First-principles data

Ga5AlP4Sb2 [Pmm2] was studied in PET-OMat-S (machine-learned potential), where its bulk modulus K equals 62 GPa.
orthorhombic Ru4Ni intermetallic [Immm] was studied in PET-OMat-S (machine-learned potential) (remark: without LO-TO splitting), where its top zone-centre optical mode equals 245 cm^-1.
monoclinic Sr2Y2O2S3 [C2/m] was studied in PBEsol, where its theoretical Eg^dir equals 2.238 eV.
Within PET-MAD-S 1.6 (machine-learned potential), monoclinic sodium barium bismuth antimonide Na8Ba2Bi3Sb [Pm] is found to have a heat of formation of -0.73 eV per atom.
tetragonal GeHf2C2Sn [I-4m2] was studied in PBEsol, where its atomic volume equals 18.6 Å3/atom.
Within optPBE-vdW, trigonal rubidium cadmium indium chloride RbCdInCl6 [P312] is found to have a heat of formation of -1.52 eV per atom.
Sr2CdSb2 [Cmc21] was studied in HSE06, where its theoretical Eg^dir equals 1.260 eV.
rhombohedral strontium scandium iron oxide SrSc2FeO6 [R-3] was studied in PBEsol, where its theoretical band-gap energy equals 0.00 eV.
tetragonal gallium vanadium oxide GaVO4 [I41/a] was studied in SCAN+rVV10, where its theoretical Eg^dir equals 2.857 eV.
Within PBEsol, tetragonal scandium silver chromium oxide ScAgCr2O8 [I-4m2] (at 8 GPa) is found to have a reciprocal of the direction-averaged inverse hole effective mass of 1.736 m_e.
Within r²SCAN+D3(BJ), rhombohedral AsCl3 [R-3] (at 6 GPa) (remark: without LO-TO splitting) is found to have a top zone-centre optical mode of 386 cm^-1.
Within HSE06, SrLaO4 [C2/m] (C2/m order with 64% unlike pairs) (remark: doubtful: it includes the strain energy of another functional's geometry) is found to have a heat of formation of -2.22 eV per atom.
trigonal Cs6OSe2 [P-3m1] (at 0.5 GPa) was studied in RS-DDH, where its theoretical band-gap energy equals 3.39 eV.
tetragonal cadmium magnesium oxide CdMgO2 [I-42d] was studied in SevenNet-0 (machine-learned potential), where its stiffness matrix element C44 equals 50.58 GPa, its Poisson's ratio (Voigt–Reuss–Hill average) equals 0.362, its polycrystalline P-wave velocity equals 5.472 km s⁻¹, its isotropic aggregate VS equals 2.546 km s⁻¹ and its ΘD (elastic) equals 350.1 K.
trigonal magnesium manganese telluride MgMn5Te6 [P3m1] was studied in SevenNet-0 (machine-learned potential), where its stiffness matrix element C44 equals 3.48 GPa, its Poisson's ratio (Voigt–Reuss–Hill average) equals 0.427, its polycrystalline P-wave velocity equals 3.007 km s⁻¹, its isotropic aggregate VS equals 1.071 km s⁻¹ and its ΘD (elastic) equals 113.2 K.
monoclinic AuAl intermetallic [P21/m] was studied in OFR2, where its heat of formation equals -0.41 eV per atom. Experiment gives AuAl (β) a formation enthalpy of -77.4 kJ/mol.